DFT results

formula; space group; functional; static dielectric constant
orthorhombic WYN3; No. 63; PBEsol; 18.7